tetragonal MnZnGe (space group No. 129) / optB88-vdW (remark: not the ground state) / magnetic moment 0.7 μB per atom